Simulation summary

Crystal	Symmetry	Case	Method	Result
cubic PdPtTi₆	#200	+2.25% equibiaxial strain in (110)	r2SCAN+D3(BJ)-ATM	N(E) within ~0.2 eV of EF 1.202 states/eV per atom; strain energy 9.350 meV atom⁻¹; mean in-plane stress σ∥ (positive = tensile) 4.187 GPa
tetragonal SbSc₂Se	#123	lattice parameters set to Sc₂AsSe values	r²SCAN	N(E) within ~0.2 eV of EF 0.385 states/eV per atom; Fermi velocity averaged over the Fermi surface 6.313 10⁵ m/s
trigonal ordered Ba₀.₅Ca₀.₅AuBi	#164	lattice parameters set to BaCaAu₂Sb₂ values	HSE	N(E) within ~0.2 eV of EF 0.038 states/eV per atom
trigonal C₂HfNV₂	#156	-	r²SCAN	N(E) within ~0.2 eV of EF 0.355 states/eV per atom; directionally averaged bare plasma frequency 3.452 eV; ωp (basal plane) 4.007 eV; unscreened plasma frequency along c 1.909 eV; ⟨ρλ⟩ (orientational average) 15.73 10⁻¹⁶ Ω m²; ρ0λ within the basal plane 11.81 10⁻¹⁶ Ω m²
Mg3Rh2PdIn3	P-62m	-	MS2	N(E) within ~0.2 eV of EF 0.427 states/eV per atom
orthorhombic CuMgSc	#63	-	mBEEF	N(E) within ~0.2 eV of EF 0.684 states/eV per atom
tetragonal Se₂V₃	#139	-	vdW-DF-cx	N(E) within ~0.2 eV of EF 0.658 states/eV per atom
tetragonal AlCuPdZn	#99	-	SCAN	N(E) within ~0.2 eV of EF 0.267 states/eV per atom; Fermi velocity averaged over the Fermi surface 10.20 10⁵ m/s